According to DFT (r2SCAN), interstitial hydrogen in Sc$_{3}$Ni$_{2}$In$_{4}$ (space group P-6, hexagonal) has a H binding energy (one added atom) of 0.73 eV, a relaxation volume Ω$_{rel}$ of an interstitial hydrogen atom of 1.9 Å3 and a change in total magnetic moment of the cell on adding one H atom of 0.00 μ_B.